α-Al2O3(0001), hydroxylated, 15.3 bridging OH groups/nm², reaction O-H* + Hf(OMe)4 → O-Hf(OMe)3* + MeOH (first ligand exchange), 1.37 nm² surface cell / rev-vdW-DF2//r²SCAN+rVV10 (remark: r2SCAN+rVV10 missed its lab check on barriers) / E_a from the adsorbed state 0.31 eV / E_TS relative to separated reactants -1.40 eV / backward barrier from the adsorbed products 0.61 eV / energetic span of the reaction path, desorption included (largest rise from any state to a later one) 0.67 eV
Σ15 (5-12)[11-2] symmetric tilt grain boundary in rock-salt MgO / DFT (r2SCAN) (remark: from thin grains and few k-points, so it can be tenths of an eV off) / highest occupied state energy referenced to the bulk valence-band maximum 0.14 eV / energy of the lowest empty state relative to the bulk conduction-band edge -1.66 eV
fully H-covered Si(111) (one terminal H per top Si), Cl atom (in Cl2HMoO2; bonded to Mo; one of 2 alike) of reacted MoO2Cl2 (split into Cl2MoO (on H and Si) and O (on Si)), adsorbate coverage of 0.87 per nm² / HSE06 ΔSCF on r²SCAN+rVV10 geometries (remark: not checked against measurements; other products may be lower) / Cl 2p3/2 core-level shift with respect to Mo-bound Cl in gaseous MoO2Cl2 -4.51 eV
amorphous HfO2 with 6.7 OH per nm², reaction EtI → I* + C2H5* (EtI = iodoethane), 1.19 nm² cell / r²SCAN+rVV10 (remark: one patch of a glass that a learned potential made) / Bader partial charge on the reacting Hf atom in the transition-state structure 2.67 e / Bader partial charge on the reacting O atom in the transition-state structure -1.22 e / Bader partial charge on the reacting C atom in the transition-state structure 0.09 e / Bader partial charge on the reacting I atom in the transition-state structure -0.53 e
AlMe3 adsorbed on α-cristobalite SiO2(101) with 4.9 Cl per nm², molecular adsorption, coverage 0.61 nm⁻² / r²SCAN+rVV10 (remark: at best metastable, as a reacted form is lower in r2SCAN+rVV10) / d_min(Al_ads-Cl_surf) 2.81 angstrom
S at the Σ3 (112)[1-10] symmetric tilt grain boundary in fcc Ir, substituting for Ir, 2.76 solute atoms per nm² / LAK + Landauer transport (remark: the same calculation in r2SCAN missed its lab check on pure metals' clean boundaries; may not be converged) / segregation-induced change in GB specific resistance 0.129 fΩ m² / Sharvin-corrected specific resistance 0.733 fΩ m² / average electron reflection coefficient 59.0 % / area-normalized Landauer conductance 0.8059 ×10¹⁵ S/m²
a-InGaZnO (In:Ga:Zn = 1:1:2), Zn atom (bonded to 5 O; 3.22 Å from the defect) at an O vacancy holding two H (charge +2; as one H on metal and a hydroxyl; the missing O was bonded to 2 In and 2 Zn; nearest metals Zn at 1.8 Å, In at 2.1 Å, In at 2.4 Å, Zn at 3.0 Å and Ga at 3.4 Å) / HSE06 on r²SCAN geometries (remark: such values missed their lab check; a learned potential made the glass) / C_Q (e²qQ/h) of ⁶⁷Zn -27.5 MHz
substitutional N at the O site in amorphous In2O3, fourfold oxygen site, In–O bonds of 2.12, 2.15, 2.17 and 2.47 Å before substitution, ε_F at the CBM, ½N2 and ½O2 as references / hybrid DFT (HSE06) (remark: a learned potential made the glass; not checked against measurements, and a related check on crystals missed; one site in one model) / formation energy at charge -1 4.17 eV
Mg-doped α-PbO2-type TiO2 (1 Mg_Ti + 1 V_O per 12 f.u.), lowest-energy configuration found, zero stress, space group P1 / r²SCAN+rVV10 (remark: not checked against measurements; the α-PbO2-type cell's phonons weren't tested) / mean bond distance around Ti 1.930 angstrom / effective coordination number (ECoN) of Ti 5.3 / mean bond distance around Mg 1.982 angstrom / effective coordination number (ECoN) of Mg 5
gas-phase reaction IrF6 → IrF5 + F / a collision-limit estimate on r²SCAN-D4//PBE0-D3(BJ) with Lindemann falloff (remark: not checked against measurements) / log₁₀ k_ub (s⁻¹), upper bound at T = 300 °C and p(N2) = 100 Pa -14.2
amorphous InGaZnO4 of low density (5.53 g/cm³), O atom (bonded to 1 In, 1 Ga and 2 Zn; to 1 Ga and 2 Zn without the defect; 3.64 Å from the defect) at an O vacancy (charge 0; the missing O was bonded to 2 In and 2 Zn; nearest metals In at 1.6 Å, In at 1.9 Å, Zn at 2.4 Å, Zn at 3.1 Å and Ga at 3.6 Å) / LAK on r²SCAN geometries (remark: such values missed their lab check; a learned potential made the glass; the sign means little, as η is near 1) / nuclear quadrupole coupling constant C_Q of ¹⁷O -3.17 MHz
polar orthorhombic (Pca21) ZrO2 with Y on 6.25% of the cation sites and Ta on 6.25% of the cation sites, (001)-oriented film at +2% biaxial strain, single Zr28Y2Ta2O64 special quasirandom structure / r²SCAN+rVV10 / O effective coordination number 3.3 / mean bond length around O 2.151 angstrom
interstitial B at the metastable form of the Σ5 (310)[001] symmetric tilt grain boundary in θ-CuAl2, one solute atom per 0.91 nm² / DFT (PBEsol) (remark: not checked against measurements) / E_seg at the most stable site, relative to a bulk CuAl2 interstitial site (negative = bound) -0.67 eV
a-InGaZnO (In:Ga:Zn = 4:2:3), O atom (bonded to 3 In and 1 Zn; 3.92 Å from the defect) at interstitial H (charge +1; as a hydroxyl; nearest metals Ga at 2.5 Å, In at 2.5 Å, In at 2.6 Å, Ga at 2.7 Å and In at 2.8 Å) / DFT (r2SCAN) (remark: not checked against measurements; a learned potential made the glass; without the cell's charged background, about 0.2 eV higher per unit of positive charge; with the core hole its sign may differ) / initial-state ΔBE(O 1s) vs. the O mean in the defect-free film 0.03 eV / initial-state contribution to the O 1s binding energy shift, referenced to the same atom with no defect present 0.00 eV
polar orthorhombic (Pca21) HfO2 with Al on 12.5% of the cation sites and compensating vacancies on 3.12% of the O sites, with the dopants filling adjacent cation planes in turn, normal to the polar phase's a axis, stress-free, Hf28Al4O62 cell, uniform polarization reversal with oxygen crossing the cation planes, through Pbcm / r²SCAN+rVV10 (remark: this method missed its lab check; real films switch at far lower fields) / E_c,int from the path's maximum slope, forward direction 17.5 MV/cm / theoretical intrinsic coercivity from the steepest slope of the polarization-reversal path, backward 12.6 MV/cm
cubic Sc2O3, vacant oxygen site (VO), ground-state structure at each charge state q / hybrid DFT (HSE06) (remark: not checked against measurements) / trace of the relaxation volume tensor for q = +1, E_F at the VBM 0.6 Å³ / relaxation volume at charge +1, Fermi level at the bottom of the conduction band 1.9 Å³